First-principles data

non-polar orthorhombic (Pbcn) Hf0.5Zr0.5O2 with Si on 12.5% of the cation sites (stress-free, one quasi-random Hf14Zr14Si4O64 cell) was studied in r2SCAN+rVV10 (remark: not checked against measurements), where its energy relative to the antipolar Pbca phase equals -68.2 meV per formula unit.
ZrO2, tetragonal, S.G. P42/nmc, 9.38% of cation sites occupied by Si (unstressed, disorder represented by a single Zr29Si3O64 quasirandom cell) was studied in r2SCAN+rVV10 (remark: this method missed its lab check), where its energy relative to the antipolar Pbca phase equals -115.6 meV per formula unit.